At the PET-MAD-S 1.6 (machine-learned potential) level, Cs3Ga3SbAs2H3 (R3) shows an aggregate shear-wave velocity VS of 2.062 km s⁻¹ and a Debye temperature from elastic wave velocities of 231.1 K.